Calculated properties

rhombohedral SrHgBr3 (R3c) | PET-MAD-S 1.6 (machine-learned potential) | frequency of the lowest Γ-point optical mode (negative values denote imaginary frequencies) -88.37 1/cm